The etch step *Zn + *OH + HF(g) → *Zn-F + H2O(g) (HF turning OH into H2O) on hydroxylated wurtzite ZnO(10-10), with 3.0 terminal OH, 3.0 bridging OH and 3.0 H2O per nm² (cell area 1.34 nm²) was studied in r2SCAN+rVV10, where its vacuum-referenced highest occupied eigenvalue of the slab prior to the step equals -5.85 eV, its position of the slab's lowest empty level prior to reaction, with the vacuum level set to zero equals -4.07 eV and its transition-state shift in the cell's outward dipole moment, referenced to the surface before the step equals -0.17 e Å.

Within r2SCAN+rVV10, O-covered Ag(111) at a coverage of 1.2 O atoms/nm², starting from the clean surface (0.86 nm² supercell) (remark: this method missed its lab check on level shifts) is found to have a φ of 4.89 eV and a modification-induced work function change, ΔΦ of 0.38 eV.

A Si dopant on a La site adjacent to a native O interstitial in hexagonal La2O3 (charge 0, spin 1/2, about C1 symmetry, nucleus: O with 4 La at 2.31 to 2.54 Å, part of the defect, 5.75 Å from the atom with the most spin) was studied in hybrid DFT (HSE06) (remark: this charge is never the stable one), where its ¹⁷O Fermi contact term equals 0.00 MHz, its electron–nuclear dipolar coupling constant T for ¹⁷O (A∥ = A_iso + 2T) equals -0.07 MHz, its ¹⁷O NQCC equals -1.18 MHz, its η_EFG equals 0.10 and its integrated spin magnetization in the atom's Voronoi volume equals 0.000 electrons.

Si-site C at the C core of the basal 90° Shockley partial dislocation in SiC [No. 186] (4H polytype, Burgers vector 1/3⟨1-100⟩, line along ⟨11-20⟩, glide plane (0001), core structure: glide set, with the double-period reconstruction, one defect per 12.3 Å of line) was studied in dielectric-dependent r2SCAN hybrid on r2SCAN geometries (remark: the same calculation in r2SCAN missed its lab check in Si), where its binding energy to the dislocation in charge state 0 (positive = attractive) equals 1.04 eV.

Mo on Ti's site in rutile TiO2 [P42/mnm] (net spin 1 μB at charge +1 and 2 μB at charge 0) was studied in HISS (remark: depends on the cell's size; this method missed its lab check), where its charge-state transition level (1+/0) referenced to the VBM equals 2.83 eV and its charge-state transition level (1+/0) under the CBM equals 1.33 eV.

Within PBE0-D3(BJ)/SMD//B3LYP-D4, the reaction H2O2 + Si(OH)3(Ge(SiH3)3) → H2O + Si(OH)3(OGe(SiH3)3) in aqueous solution (solutes in molecular (undissociated) form, 1 M in pure water, implicit solvation only) (remark: checked against only a few measurements) is found to have a reaction Gibbs energy ΔrG at 25 °C of -419.6 kJ/mol.

Within rev-vdW-DF2, solid Os(C6H8)(C6H6) (C6H8 has SMILES C1=CCCC=C1) (molecular crystal, space group P212121, Z = 4 per primitive cell, hypothetical packing taken from the Ru analogue) (remark: this method missed its lab check on differences between like compounds) is found to have a ΔZPVE (solid → vapor) of -3.6 kJ/mol.

The reaction Cu* + Cl* + H2(g) → Cu vacancy + CuH(g) + HCl(g) at a top Cu atom (originally bonded to 3 Cl) on CuCl (110) (1.60 nm² supercell) was studied in r2SCAN+rVV10 (remark: this method missed its lab check on which materials etch; the whole slab distorted, so it may not be the real surface), where its net reaction energy per atom removed equals 4.06 eV.